Computed values

Formula & Space group & Method & Hole eff. mass (directional harmonic avg.) [mₑ] & Energy of mixing ΔE_mix (reference states: In3GaP3Sb and Al3GaP3Sb, both in space group Amm2) [meV per atom] \\
\hline
Al2InGaP3Sb & Amm2 & vdW-DF3-opt1 & 0.180 & -8.185 \\